DFT results

We ran r²SCAN on Hf3GeN2 [P63/mmc, hexagonal] and found that its formation enthalpy is -1.41 eV atom⁻¹. When SrCa3La2Sb2O12 [P1, triclinic] is calculated with r²SCAN, the r2SCAN electronic dielectric constant is 3.79. When Y11Mg9Co4 [Cmmm] is calculated with r²SCAN (remark: the magnetic order is undecided), the largest site-resolved magnetic moment is 1.51 μB, the magnetization is 0.04 T, the absolute spin polarisation at the Fermi level is 6 % and the magnetic energy difference ΔE = E_other − EFM (lowest-energy other order) is 0.0 meV per magnetic atom. We ran r²SCAN on Yb4Ni2C5(010) [Pmm2, orthorhombic] and found that its E_surf is 1.34 J/m^2.